First-principles data

[PBE0-D3(BJ)//ωB97X-D3(BJ)] gaseous FeCl(CO)3, name: tricarbonylchloroiron (remark: not checked against measurements): vertical electron detachment energy of the anion = 3.26 eV
[rev-vdW-DF2] Si(001)-(2×1):H surface (termination intact outside the sites involved), band of the antisymmetric stretch of H bonded to Ge and Si (one mode per cell) at the reacting site after the step Cl* + H* → HCl(g) (with both atoms from the first of two neighbouring top atoms that aren't dimerised (SiH-Cl and GeH-H); each site atom also has an outer H), A_cell = 2.4 nm² (remark: not checked against measurements; the product may have lower forms): infrared intensity I_⊥ (per cell, field perpendicular to the surface plane) = 6.4 km/mol
[hybrid DFT (HSE06)] CaPtSi [P213], r2SCAN structure: mean Fermi velocity v_F = 7.04 ×10⁵ m/s
[B2GP-PLYP-D3(BJ)//ωB97X-D3(BJ)] dissociative (e,2e) ionization of gas-phase Sb(OH) to OH⁺ and neutral Sb (remark: not checked against measurements): thermochemical threshold E_th(0 K) = 15.96 eV
[hybrid DFT (HSE06)] o-HfO₂ [Pca2₁], C_O defect, charge -1, spin 1/2, on the O site with 4 Hf at a mean 2.18 Å, about C1 symmetry, nucleus: Hf with 6 O at 2.04 to 2.28 Å and 1 C at 2.19 Å, 2.19 Å from the atom with the most spin (remark: the electron may be partly the host's own; the isotropic part lacks core polarization): ¹⁷⁷Hf Fermi contact hyperfine interaction = 61.3 MHz, ¹⁷⁷Hf anisotropic hyperfine parameter b (A∥ = a + 2b) = 7.43 MHz
[DFT (r2SCAN)] amorphous mixed oxide of indium, gallium and zinc in the atomic proportions 3:1:1, In atom (neighbours O at 2.10, 2.11, 2.21, 2.23 and 2.36 Å; nearest metal Ga at 3.10 Å; 1.71 Å from the defect) at an O vacancy (charge +1; the missing O was bonded to 2 In and 1 Ga; nearest metals In at 1.7 Å, Ga at 2.0 Å, In at 2.3 Å, In at 3.0 Å and In at 3.4 Å) (remark: not checked against measurements; a learned potential made the glass; it may ionize in a larger cell; this method's Ga and In couplings were 30 to 70% too small in two measured radicals; the isotropic part lacks core polarization; this form is never the stable one in HSE06): ¹¹⁵In Fermi contact hyperfine coupling = 1574 MHz, ¹¹⁵In hyperfine coupling tensor principal component (smallest in magnitude) = 1529 MHz, principal hyperfine parameter A_ii of ¹¹⁵In (second largest in magnitude) = 1531 MHz, ¹¹⁵In HFCC (largest-magnitude principal component) = 1661 MHz
[harmonic transition-state theory on RPBE//rev-vdW-DF2] Cl transfer from TiCpCl3* to AlI₂* giving TiCpCl2* and AlClI₂* on Al-terminated γ-TiAl(110) (remark: may include the slab's own magnetism; the saddle is only one stage's, and another may be higher; DFT didn't follow the whole path; further bonds break past the saddle): lg(k_f/s⁻¹) at 200 °C, site-normalised, unit coverages = 7.3, lg(k_f/s⁻¹) at 300 °C, site-normalised, unit coverages = 8.2, lg(k_f/s⁻¹) at 400 °C, site-normalised, unit coverages = 8.8, log10 of the reverse rate coefficient in s⁻¹ per surface site at 300 °C, for unit coverages of the reacting species = 6.0
[transition-state theory on HSE06-D3(BJ)//r²SCAN+rVV10] H-terminated 4H-SiC(0001) (one H per surface Si atom), reaction Si-H* + MoOCl4 → Si-MoOCl3* + HCl, cell footprint 0.98 nm², gas pressure set to 10 Pa (remark: r2SCAN+rVV10 missed its lab check on sticking probabilities; a lower path may exist; a spin crossing wasn't calculated; a structure isn't fully relaxed; an electron probably moves on adsorption; its electronic state is in doubt; on the hexagonally stacked one of this polytype's two terraces; the product isn't quite the equation's; with estimated vibrations): log10(r_net / s⁻¹) per site at 150 °C, competing reactions neglected = -24.8, log10(r_net / s⁻¹) per site at 250 °C, competing reactions neglected = -20.2, log10(r_net / s⁻¹) per site at 350 °C, competing reactions neglected = -17.1, log10(r_net / s⁻¹) per site at 450 °C, competing reactions neglected = -14.9
[HSE06 on r²SCAN geometries] amorphous Ga2O3, Ga atom (neighbours O at 1.87, 1.88, 1.88, 1.99 and 2.07 Å; nearest metal Ga at 2.86 Å; 2.16 Å from the defect) at an O vacancy (charge +1; the missing O was bonded to 4 Ga; nearest metals Ga at 1.8 Å, Ga at 2.2 Å, Ga at 2.2 Å, Ga at 2.3 Å and Ga at 3.4 Å) (remark: a learned potential made the glass; this form is never the stable one in HSE06): s-like net spin within the atom's PAW radius = 0.002 electrons, p-projected spin density integrated over the atomic PAW sphere = 0.002 electrons, spin-up minus spin-down d occupation in the atom's PAW sphere = 0.003 electrons
[PBE0-D3(BJ)//ωB97X-D3(BJ)] the gas-phase dissociative ionization e⁻ + MoOF → MoF⁺ + O + 2 e⁻ (remark: not checked against measurements): thermochemical threshold E_th(0 K) = 14.27 eV
[ωB97M-V without VV10//ωB97X-D3(BJ)] gaseous SnCp(OH), name: (cyclopentadienyl)(hydroxo)tin (remark: not checked against measurements): α_iso (static, electronic) = 15.4 Å3
[DFT-PBEsol] a 5-atom Rh cluster on bare TaC(100), lowest form found, unreacted with the surface (remark: the same calculation in r2SCAN+rVV10 missed its lab check; a larger cell may hold a lower, longer shape): energy released per atom when isolated adatoms aggregate into the cluster (positive if exothermic) = 0.51 eV, reaction energy for cluster(N) → cluster(N−1) + isolated adatom, all adsorbed = 0.72 eV, energy per atom relative to the bulk metal = 0.56 eV, cluster binding energy per atom with respect to atoms in vacuum (> 0 if bound) = 6.11 eV, energy cost of dividing into two surface-bound clusters with 3 and 2 atoms = 0.58 eV
[rev-vdW-DF2] the reaction Ru(C2H5)Cl3* → Ru(C2H4)Cl3* + H* on Ru(0001) (remark: this method puts whole depositions too far uphill): reaction energy with each species adsorbed separately = -0.52 eV
[DFT (r2SCAN)] wurtzite Ga₀.₇₅Sc₀.₂₅N alloyed with Lu at 2.08% of the cation sites, cell and ions relaxed to zero stress, one Ga₃₅Sc₁₂LuN₄₈ SQS cell, single ferroelectric domain (remark: not checked against measurements): stress-form piezoelectric constant (e33) = 1.48 C/m², stress-form piezoelectric constant (e31) = -0.49 C/m², stress-form piezoelectric constant (e15) = -0.25 C/m², substrate-clamped piezoelectric coefficient (e31,f) = -1.16 C/m²
[rev-vdW-DF2] atomic Co adsorbed on Co(0001): shortest adsorbate-surface Co-Co bond length = 2.24 Å
[r²SCAN molecular dynamics] graphite(0001), one impact of a neutral 14 eV Ar atom, incident at 60° from the normal, on a line that passes 1.38 Å from C at the top and 1.31 Å from C at the top, slab at 0 K, depths below the host's highest atom, negative above it (remark: one trajectory, not a mean): potential energy gain after 1.3 fs = -0.03 eV, potential energy gain after 9.2 fs = 0.01 eV, potential energy gain after 17.1 fs = 0.20 eV, potential energy gain after 25.1 fs = 0.74 eV, potential energy gain after 33.4 fs = 1.64 eV, potential energy gain after 42.1 fs = 2.57 eV